HfZrNi2Au in Cmmm, +2% biaxial strain in the (001) plane / LDA (remark: doubtful) / electronic density of states near the Fermi level (within about 0.2 eV) 0.618 states/eV per atom